CaRhAuGa2 (P4/nmm) by r2SCAN => Im ε_inter at ħω = 3 eV 7.0, Im ε_inter at ħω = 5 eV 5.4
Mg2Ag5Ga5 (C2/m) by r2SCAN => Im ε_inter at ħω = 0.5 eV 148, Im ε_inter at ħω = 0.75 eV 86, Im ε_inter at ħω = 1 eV 49, Im ε_inter at ħω = 1.25 eV 33, Im ε_inter at ħω = 1.5 eV 25, Im ε_inter at ħω = 2 eV 19
BaPdScSe3 (P21/m) by r2SCAN+rVV10 => Im ε_inter at ħω = 0.5 eV 9.7, Im ε_inter at ħω = 0.75 eV 3.7, Im ε_inter at ħω = 1 eV 2.6, Im ε_inter at ħω = 1.25 eV 3.0, Im ε_inter at ħω = 1.5 eV 1.9, Im ε_inter at ħω = 2 eV 2.0
MgPtZn (P-62m) by r2SCAN => Im ε_inter at ħω = 0.5 eV 77, Im ε_inter at ħω = 0.75 eV 47, Im ε_inter at ħω = 1 eV 37, Im ε_inter at ħω = 1.25 eV 34, Im ε_inter at ħω = 1.5 eV 24, Im ε_inter at ħω = 2 eV 13